First-principles data

| Compound | Symmetry | Theory | Result |
|---|---|---|---|
| Ge3Se | Cmcm | HSE06 hybrid DFT | V/N 20.4 Å^3/atom |
| ordered ZnSn0.5Ge0.5N2 | Pc | TM | hole conductivity effective mass (directional harmonic mean) 0.360 m0 |